{"formula": "β-Ga2O3/β-Al0.25Ga1.75O3 on β-Ga2O3(001)", "xc": "a dielectric-dependent hybrid with spin–orbit coupling", "remark": "this method failed a lab check: barrier for holes", "valence-band edge of β-Ga2O3 above that of β-Al0.25Ga1.75O3 [eV]": 0.0136}
{"formula": "film of TiW (100) [bcc (100)] on trigonal SiO2 (01-11)", "xc": "r²SCAN+rVV10 with HSE06 band edges", "remark": "this method failed a lab check: a barrier's change between two metals on one substrate", "electron barrier height [eV]": 2.68, "hole barrier height [eV]": 5.18}
{"formula": "Pnma NiSi(011) on Pmn21 Ag3PS4(110)", "xc": "r²SCAN+rVV10 with HSE06 band edges", "remark": "this method failed a lab check: a barrier's change between two metals on one substrate", "electron barrier height [eV]": 0.935, "hole barrier height [eV]": 1.36}
{"formula": "InAsP (P content 12.5%)/In0.8125Ga0.1875As0.125P0.875 (substrate: InP(001))", "xc": "HSE06 with spin–orbit coupling", "conduction-band edge of In0.8125Ga0.1875As0.125P0.875 above that of InAs0.875P0.125 [eV]": 0.402, "valence-band edge of InAs0.875P0.125 above that of In0.8125Ga0.1875As0.125P0.875 [eV]": 0.410, "calculated E_g(InAs0.875P0.125) [eV]": 0.447, "calculated E_g(In0.8125Ga0.1875As0.125P0.875) [eV]": 1.26}
{"formula": "Fm-3m Au(100) on Pnma SrIn2O4(100)", "xc": "r²SCAN+rVV10", "shortest interatomic distance across the interface [angstrom]": 2.17, "interfacial dipole shift [eV]": 0.0586}
{"formula": "HfSiO4 (101)/BP (110)", "xc": "r²SCAN+rVV10", "interfacial work of separation [J/m²]": 0.818, "shortest interatomic distance across the interface [angstrom]": 1.62, "interfacial dipole shift [eV]": -2.11}
{"formula": "MoSeTe/PtSe2 vdW heterojunction", "xc": "r²SCAN+rVV10 with HSE06 band edges", "conduction-band edge of MoSeTe above that of PtSe2 [eV]": 0.551}
{"formula": "film of Ni3Sn4 (100) on WO3 (001)", "xc": "r²SCAN+rVV10 with HSE06 band edges", "remark": "this method failed a lab check: a barrier's change between two metals on one substrate", "electron barrier height [eV]": -0.675, "hole barrier height [eV]": 2.34}
{"formula": "SbTa/a-HfSiO4 interface", "xc": "r²SCAN with HSE06 band edges", "remark": "a learned potential made the glass; doubtful", "hole barrier height [eV]": 3.98}
{"formula": "Cr (110)/Y2Si2O7 (110) stack", "xc": "r²SCAN+rVV10", "interfacial separation [angstrom]": 1.89}
{"formula": "HoAs (100)/HfPdSn (100)", "xc": "r²SCAN+rVV10", "remark": "this method failed a lab check: work of separation", "interfacial work of separation [J/m²]": 1.52}
{"formula": "film of Hf (10-10) on 6H SiC (10-10)", "xc": "r²SCAN+rVV10 with HSE06 band edges", "remark": "this method failed a lab check: a barrier's change between two metals on one substrate", "electron barrier height [eV]": 1.07, "hole barrier height [eV]": 1.84}
{"formula": "β-(Al0.375Ga0.625)2O3/β-(Al0.125Ga0.875)2O3 (substrate: β-(Al0.125Ga0.875)2O3(010))", "xc": "a dielectric-dependent hybrid with spin–orbit coupling", "conduction-band edge of β-(Al0.125Ga0.875)2O3 above that of β-(Al0.375Ga0.625)2O3 [eV]": -0.535, "calculated E_g(β-(Al0.375Ga0.625)2O3) [eV]": 5.85, "calculated E_g(β-(Al0.125Ga0.875)2O3) [eV]": 5.31}
{"formula": "GaF3 (10-14)/BaSnO3 (110)", "xc": "r²SCAN+rVV10", "interfacial work of separation [J/m²]": 2.14, "shortest interatomic distance across the interface [angstrom]": 1.79, "interfacial dipole shift [eV]": 2.95}
{"formula": "film of Ag (111) on hexagonal CuAlO2 (10-10), fit 3", "xc": "r²SCAN+rVV10 with HSE06 band edges", "remark": "this method failed a lab check: a barrier's change between two metals on one substrate", "electron barrier height [eV]": 1.26, "hole barrier height [eV]": 2.24}
{"formula": "Fm-3m Al(100) on I-4 Cu2ZnSnSe4(100)", "xc": "r²SCAN+rVV10 with HSE06 band edges", "remark": "this method failed a lab check: a barrier's change between two metals on one substrate", "electron barrier height [eV]": 0.197, "hole barrier height [eV]": 0.566}